1. Fe₂Rh₅Cu in #139: DFT-r2SCAN calculated E_g 0.00 eV
2. NiCuAl₂ in #67: DFT-PBEsol (remark: without LO-TO splitting) top zone-centre optical mode 444 cm^-1
3. GeGaF5 in C2/c, on the lattice of SnGaF5: HSE06+BSE median optical transition energy 7.199 eV
4. Mn₅FeCo₆ in #65: mBEEF (remark: doubtful: it includes the strain energy of another functional's geometry) formation energy from the elements -0.16 eV per atom